DFT results

- MoW₃Se₄Te₄ (Pm), Br substitutional on Te (site 3 of 4), doped with 12.5% bromine: rev-vdW-DF2 electronic DOS in a window of about ±0.4 eV centered on the Fermi energy 0.308 states/eV per atom
- Sn₆Pd₄La, film with its surfaces parallel to the (001) planes, around 10 Å in thickness, indices relative to the ordered structure's axes, outermost Sn exchanged for Pb: N12 E_vac − EF 3.7 eV
- NbCl₂BrI (Immm), neutral Br-site vacancy, 30-atom supercell: HSE06+D3(BJ) theoretical largest energy gap near the Fermi level 1.279 eV, theoretical occupied-unoccupied gap 0.000 eV, total spin magnetic moment of the cell 1 Bohr magnetons, largest local spin magnetic moment μ_spin 0.669 Bohr magnetons
- Rb2CaZn2Se3S (Cm): DFT-LDA formation energy -1.2 eV per atom
- Zn₂Cu₅Au (Pbam), neutral Zn-site vacancy, 32-atom supercell: r2SCAN meta-GGA electronic DOS in a window of about ±0.4 eV centered on the Fermi energy 0.285 states/eV per atom
- Cr₃Ag₃Rb₆Se₂Cl₁₆ (P1), two widely spaced dopants: DFT (PBEsol) theoretical occupied-unoccupied gap 0.021 eV
- Ti3CrAl2C2 (P3m1), neutral Ti vacancy (site 1 of 3), 32-atom cell, from the pure elements: PET-OMat-S (machine-learned potential) energy of formation 4.4 eV
- ScY₃C₂Se₂ (112̄0) surface (P3m1), 3.7 Å thick layer: HISS theoretical min. direct gap 2.082 eV
- AlPt₃ (Pm3̄m), Pd substitutional on Pt, on 1 of 24 sublattice sites: DFT (PBEsol) electronic DOS in a window of about ±0.4 eV centered on the Fermi energy 0.602 states/eV per atom
- Fe4Si5Ge3 (C2): optPBE-vdW (remark: doubtful: the gap is so narrow that the bands may be crossed or inverted) theoretical energy gap 0.1 eV
- Mn₄UP₂ (001) surface (P4₂/mnm), 3.6 Å thick layer: PBEsol+SOC (remark: doubtful) magnetization M 0.5 Bohr magnetons per atom
- AuKCl₂ (100) surface (C2/m), 8.1 Å thick layer: WC electron affinity (EA) 2.6 eV
- VSe2 (P-6m2): r2SCAN+rVV10 theoretical energy gap 0.2 eV
- Rh₃Mn₂Mg (101) surface (P4/mmm), 11.4 Å thick layer: r2SCAN meta-GGA average nearest-neighbor distance 2.575 Å, vertical distance between the film's topmost and bottommost nuclei 10.38 Å, shortest interatomic distance 2.462 Å
- Al₂Y₆C (Fm3̄m): r2SCAN meta-GGA theoretical energy gap 0.0 eV
- Ga₈Cu₃Pd₂ (Cmmm), Si substitutional on Ga (next to 4 Cu, 4 Ga and 2 Pd), on 1 of 16 sublattice sites: r2SCAN+SOC (remark: doubtful: it includes the strain energy of another functional's geometry) substitution energy 0.4 eV
- RuY₂Ca, film with its surfaces parallel to the (110) planes, around 10 Å in thickness, indices relative to the ordered structure's axes: HSE06 hybrid DFT theoretical energy gap 0.0 eV
- AgBS₂ (001) surface (C2/c), 6.9 Å thick layer: HSE06 hybrid DFT surface energy γ 0.2 J/m2
- Ta₄Nb₂Zr₂SiGe₃ (I4mm): MACE-MPA-0 (machine-learned potential) formation energy -0.5 eV per atom
- Ge₄SSe₂Te (Pm), free-standing 2D crystal, 1L nanosheet: r2SCAN+rVV10 average nearest-neighbor distance 2.511 Å, height difference Δz between the highest and lowest atoms 2.729 Å, cell length a 3.853 Å, lattice constant b 9.044 Å
- Zn₅NiTi₂ (100) surface (I4/mmm), 5.7 Å thick layer: HSE06 hybrid DFT electronic DOS in a window of about ±0.2 eV centered on the Fermi energy 0.522 states/eV per atom
- MoAs2 (C2/m), (010) surface, 4.9 Å film: DFT-LDA E_vac − EF 4.8 eV
- HgNaCsTe₂ (100) surface (I4̄m2), 7.1 Å thick layer: r2SCAN meta-GGA surface energy γ 0.3 J/m2
- NiC2N2SeS (Cm): PBEsol+SOC largest local spin magnetic moment μ_spin 1.258 Bohr magnetons, maximum magnitude of the site-projected orbital moment 0.100 Bohr magnetons
- Ga₄SiGeSe₂ (I4̄): DFT (PBEsol) average electron effective mass 0.04 m_0
- ZnAg₂Sc (110) surface (P4mm), 7.0 Å thick layer: DFT (PBEsol) surface energy γ 1.1 J/m2
- LaLuO₂Bi₂S₄ (Imma): r2SCAN+D3(BJ) mean interatomic distance between lanthanum and its 4 nearest neighbouring atoms 2.393 Å
- Ag₂AuPt (112̄0) surface (R3̄m), 4.2 Å thick layer: TM (remark: doubtful: it includes the strain energy of another functional's geometry) surface energy γ 1.7 J/m2
- Ni₃AgY₂Ge₄ (C222), Al substitutional on Ge (site 2 of 3), on 1 of 12 sublattice sites: SCAN+rVV10 electronic DOS in a window of about ±0.4 eV centered on the Fermi energy 0.448 states/eV per atom
- ordered Cd₀.₇₅Hg₀.₂₅Te (Amm2), Ag substitutional on Hg, on 1 of 4 sublattice sites: HSE06 hybrid DFT (remark: doubtful: it includes the strain energy of another functional's geometry) substitution energy 1.0 eV
- Ga₆InP₇ (P1), neutral P-site vacancy (site 3 of 4), 28-atom cell, chemical potentials of the pure elements: PET-OMat-S (machine-learned potential) energy of formation 3.2 eV
- HfZnN₂ (R3̄m): vdW-DF3-opt1 hole effective mass mh* harmonically averaged over directions 0.497 m_0